Simulation summary

[PBE] NbTa2C3 (I4/mmm), sheared by +3% between the [100] and [001] axes: density of states within about 0.2 eV of the Fermi level = 0.286 states/eV per atom, energy relative to the unstrained cell = 5.653 meV/atom, shear stress = 5.355 GPa
[rigid-ion Morse (force field)] ordered Sn0.5Si0.5O2 (Cmmm), uniaxial strain ε = +0.8% along [100]: energy relative to the unstrained cell = 0.618 meV/atom, uniaxial stress, positive in tension = 2.445 GPa
[PBEsol] AlSb (F-43m), biaxially strained by +2.4% in the (111) plane (remark: doubtful): static dielectric constant = 14.0 [experiment: unstrained AlSb (zincblende, F-43m): static permittivity 11]
[PBEsol] AlGa2BN4 (Pm), biaxially strained by -1% in the (001) plane: lattice constant a = 4.229 Å, lattice constant b = 2.961 Å, lattice constant c = 6.055 Å, density = 5.109 g/cm³, mean distance to the nearest neighbour = 1.741 Å, shortest distance from N to its first shell of neighbours = 1.570 Å